First-principles data

Compound  Space group  Method  Remark  Energy of mixing from K2NiCl5 and Cs2NiCl5 in the I4mm structure [meV/atom]
CsKNiCl5  Imm2  LDA  doubtful: the cell and its end members may not have kept one structure  13.55